Calculated properties

Within r2SCAN meta-GGA, ThRh3Zn2 (space group P-3m1) is found to have a mean energy of a set of vacancies of 0.66 eV. Ca2Ni3Ge2 (space group Pmma) was studied in r2SCAN meta-GGA, where its mean energy of a set of vacancies equals 1.22 eV.